First-principles data

reaction N2H4* → 2 NH2* on Ru(10-15) precovered with 0.6 cymene per nm², 1.69 nm² cell, cymene: p-cymene
functional: harmonic transition-state theory on r²SCAN+rVV10//rev-vdW-DF2
remark: the same calculation in rev-vdW-DF2 missed its lab check on clean surfaces' barriers; the search may have missed a lower arrangement of the layer; any barrier to entering the layer is left out
log10 of the reactive sticking probability at 300 °C, assuming no blocking by the layer: 0.0